{"formula": "cubic Mo3Al", "sg": "No. 223", "case": "W_Mo, Δμi ≤ 0 and vacancy E_f ≥ 0 as the only bounds on the rich limits, no limits from other compounds", "xc": "optB86b-vdW on r2SCAN geometries", "remark": "not checked against measurements", "defect formation energy of dissolved W, Mo-rich chemical potentials, bulk W reference [eV]": 0.22, "defect formation energy of dissolved W, Al-rich chemical potentials, bulk W reference [eV]": -0.09}
{"formula": "clean NiSi(010) surface (indexed in Pnma with b as the shortest axis)", "case": "surface Ni atom (bonded to 4 Si, and to Cl of the adsorbate; 0.1 Å above the adsorbate-free surface's top heavy atom; one of 2 alike) beside intact adsorbed PCl3, surface coverage 0.89 nm⁻²", "xc": "r2SCAN+rVV10", "remark": "the thin slab distorts; the surface is metastable, as it has a lower form; at best metastable, as a reacted form is lower", "shortest Ni–Si bond length [Å]": 2.23, "largest bonded Ni–Si distance [Å]": 2.37, "distance from surface Ni to the bonded Cl atom of the adsorbate [Å]": 2.27}
{"formula": "amorphous Si3N4 functionalized with NH2 (4.3/nm²) and NH (4.3/nm²)", "case": "etch step (*N)Si(OH)3 + H2O(g) → *NH + Si(OH)4(g) (H2O breaking the last Si-N back bond, with a neighbouring group of the surface as the proton's relay; once the site has reacted with 2 H2O), Si site, reactant r(Si-O) = 1.63, 1.64, 1.64 Å and r(Si-N) = 1.71 Å, rupture of the 1.71 Å bond, A_cell = 1.16 nm²", "xc": "r2SCAN+rVV10", "remark": "its edge-sharing tetrahedra may be unusually reactive; one patch of a glass that a learned potential made; one site of one small amorphous model; the surface is metastable, as it has a lower form", "zero-point vibrational energy (ZPVE) correction to the reaction energy, with reactants and products at infinite separation [eV]": -0.01}
{"formula": "gas-phase dissociative ionization e⁻ + TiCl3(dmp) → TiCl2(dmp)⁺ + Cl + 2 e⁻", "case": "dmp: 3-dimethylaminopropyl", "xc": "B2GP-PLYP-D3(BJ)//ωB97X-D3(BJ)", "remark": "not checked against measurements", "thermodynamic threshold energy at 0 K [eV]": 10.11}
{"formula": "splitting of surface-bound SiH3SiH into surface-bound SiH3 and SiH on the Si-terminated (210) face of HfSi (b shortest, a longest)", "xc": "harmonic transition-state theory on optB88-vdW//rev-vdW-DF2", "remark": "the same calculation in rev-vdW-DF2 missed its lab check on barriers", "log10(k_rev/s⁻¹) at 300 °C, per site at unit coverages": 7.5}
{"formula": "entrance-channel complex of the gas-phase RhF6 + In(CH3)3 → Rh(CH3)F5 + In(CH3)2F exchange reaction", "case": "on the quartet potential energy surface", "xc": "r2SCAN-D4//ωB97X-D3(BJ)", "remark": "not checked against measurements", "H_rel (298 K, separated reactants as zero) [kJ/mol]": -275.1}
{"formula": "InGaZnO4", "sg": "P2/m", "case": "Hf on In's site next to Li on Zn's site, Ga and Zn ordered in rows, charge +1, spin 1/2, on the In site with 6 O at a mean 2.19 Å, about C1 symmetry, nucleus: O with 2 Ga at 1.97 Å and 1 Li at 2.14 Å, with the most spin", "xc": "hybrid DFT (HSE06)", "¹⁷O hyperfine coupling (Axx + Ayy + Azz)/3 [MHz]": -52.5, "anisotropic ¹⁷O hyperfine coupling constant b (A∥ = a + 2b) [MHz]": -124, "¹⁷O quadrupolar coupling constant CQ [MHz]": -12.4, "EFG asymmetry parameter η": 0.43, "Voronoi atomic spin population ρ [electrons]": 0.807, "atomic s spin population ρs (PAW sphere) [electrons]": 0.012}
{"formula": "reaction Ir(cod)(Cp)* → Ir(cyclo[CCH2CH2CHCHCH2CH2CH])(Cp)* + H* on Ir(211) precovered with 5.5 H per nm²", "case": "1.82 nm² cell, cod: 1,5-cyclooctadiene", "xc": "rev-vdW-DF2", "remark": "this method missed its lab check on clean surfaces' barriers; the barrier may be far too high, as the path may not begin at the reactant's lowest pose", "Ea,app (from the gas-phase reactant) [eV]": -1.86, "transition-state destabilization relative to the clean surface, both energies referenced to the gas (positive = less stable) [eV]": 1.06}
{"formula": "strontium- and silicon-codoped wurtzite GaN, with 25% and 25% of cation sites occupied, respectively", "case": "unstressed, disorder represented by a single Ga24Sr12Si12N48 quasirandom cell", "xc": "DFT (LDA)", "remark": "not checked against measurements", "open-circuit LA velocity along c, vL^D [km s⁻¹]": 7.06}
{"formula": "cubic copper", "sg": "No. 225", "case": "Bi solute atom at the (111) surface, fcc-site adsorption of atomic Bi on the terrace, line density 1 per 7.6 Å of step, non-reconstructed (332) vicinal face with close-packed B steps (triangular risers), 11.7 Å terrace width", "xc": "DFT-PBEsol", "height h above the ideal (unrelaxed) terrace [Å]": 2.03, "minimum Bi-Cu distance [Å]": 2.58}
{"formula": "hexagonal tantalum nitride", "sg": "No. 187", "case": "S_i, energetically most favorable site, S dislodges N and takes its place, 6 Ta and 4 N around S, host N moved off regular sites", "xc": "DFT (r2SCAN)", "q_Bader(S) [e]": -1.17, "Bader atomic volume of sulfur [Å³]": 13.4}
{"formula": "P42/nmc tetragonal Hf0.5Zr0.5O2:(Gd,F), Gd on 12.5% of cation sites, F on 6.25% of anion sites", "case": "unstressed, disorder represented by a single Hf14Zr14Gd4O60F4 quasirandom cell", "xc": "DFT (r2SCAN)", "remark": "the same calculation in r2SCAN+rVV10 missed its lab check; the tetragonal cell is distorted, and is tetragonal only on average", "direction-averaged clamped-strain static permittivity": 43.6, "minimum principal static dielectric constant (clamped, constant strain)": 21.2, "median principal value of the static relative permittivity tensor, constant strain": 48.5, "largest principal static dielectric constant at fixed strain": 61.2}